Calculated properties

| compound | case | functional | I-Ru-allyl angle [degrees] |
|---|---|---|---|
| gaseous Ru(allyl)I(CO)2⁻ | doublet, anion of: (allyl)dicarbonyliodoruthenium | ωB97X-D3(BJ) | 97 |